DFT results

HBr(ads) on a-HfO$_2$, OH site density 6.7 /nm², non-dissociative adsorption, θ = 0.84 nm⁻² by RPA+rSE@PBEsol//r2SCAN+rVV10 (remark: not checked against measurements; one small patch, and a learned potential made the glass; at best metastable, as a reacted form is lower in r2SCAN+rVV10) => adsorption energy (negative if bound) -0.43 eV
C$_2$H$_4$(ads) on a-SiO$_2$, OH site density 4.1 /nm², non-dissociative adsorption, θ = 0.69 nm⁻² by r2SCAN+rVV10 (remark: this method missed its lab check; one small patch, and a learned potential made the glass; the surface is metastable, as it has a lower form; at best metastable, as a reacted form is lower in r2SCAN+rVV10) => adsorption energy (negative if bound) -0.41 eV
SiCl$_4$ at the mono-H-terminated Si(111) surface, one H per topmost Si, non-dissociative adsorption, θ = 0.87 nm⁻² by RPA@PBEsol//r2SCAN+rVV10 (remark: not checked against measurements) => adsorption energy (negative if bound) -0.23 eV
SiH2Me2 adsorbed on hydroxylated α-Al2O3(0001), with 15.3 bridging OH per nm², coverage 0.73 per nm², intact by RPBE-D3//r2SCAN+rVV10 (remark: not checked against measurements) => adsorption energy (negative if bound) -0.47 eV
(2,4-dimethylpentadienyl)(ethylcyclopentadienyl)ruthenium adsorbed on bare Ru(0001), non-dissociative adsorption, θ = 0.99 nm⁻² by r2SCAN+rVV10 (remark: this method missed its lab check; partly dissociated, with a bond stretched by over 18%) => adsorption energy (negative if bound) -2.80 eV
SiH$_3$CH$_3$ on the (110) surface of molybdenum by r2SCAN+rVV10//rev-vdW-DF2 (remark: the same calculation in rev-vdW-DF2 missed its lab check; some starts fell apart, so it may be short-lived) => adsorption energy (negative if bound) -2.32 eV, formation energy (against CH4(g), SiH4(g) and H2(g)) -2.06 eV
pyridine adsorbed on hydroxylated anatase TiO2(001), with 4.7 terminal OH per nm², coverage 0.78 per nm², intact by rev-vdW-DF2//r2SCAN+rVV10 (remark: not checked against measurements; the real surface's reconstruction is left out) => adsorption energy (negative if bound) -0.86 eV
C$_2$H$_2$(ads) on I-precovered Rh(111) with an I areal density of 4.0 × 10^14 cm⁻², periodic surface cell of 1.01 square nanometres by rev-vdW-DF2 (remark: this method missed its lab check on clean surfaces) => adsorption energy (negative if bound) -2.24 eV, change in adsorption energy from the clean surface (positive if weaker) 0.62 eV
CH$_3$NCH$_2$(ads) on NbSi$_2$(10$\bar{1}$2) with Si termination by r2SCAN+rVV10//rev-vdW-DF2 (remark: the same calculation in rev-vdW-DF2 missed its lab check) => adsorption energy (negative if bound) -1.97 eV, formation energy (against CH4(g), NH3(g) and H2(g)) 1.52 eV
SiF$_4$ adsorbed on the (0001) face of β-Si$_3$N$_4$ carrying 6.0 × 10¹⁴ cm⁻² OH and 6.0 × 10¹⁴ cm⁻² NH, non-dissociative adsorption, θ = 0.67 nm⁻² by rev-vdW-DF2//r2SCAN+rVV10 (remark: not checked against measurements; the surface is metastable, as it has a lower form) => adsorption energy (negative if bound) -0.26 eV
acetic acid adsorbed on bare amorphous InGaZnO4, coverage 0.86 per nm², intact by RPBE-D3//r2SCAN+rVV10 (remark: not checked against measurements; one small patch, and a learned potential made the glass; at best metastable, as a reacted form is lower in r2SCAN+rVV10) => adsorption energy (negative if bound) -1.35 eV
Ni(acac)2 adsorbed on Al/Ni-terminated NiAl(110) precovered with 2.4 CH3 per nm², 1.64 nm² cell, acac: acetylacetonate by optB88-vdW//rev-vdW-DF2 (remark: the same calculation in rev-vdW-DF2 missed its lab check on clean surfaces) => adsorption energy (negative if bound) -2.06 eV, change in adsorption energy from the clean surface (positive if weaker) -0.03 eV
Sn(tBu)(NMe2)3 adsorbed on bare Cu(111), non-dissociative adsorption, θ = 0.67 nm⁻² by r2SCAN+rVV10 (remark: this method missed its lab check; partly dissociated, with a bond stretched by over 18%; at best metastable, as a reacted form is lower in r2SCAN+rVV10) => adsorption energy (negative if bound) -1.97 eV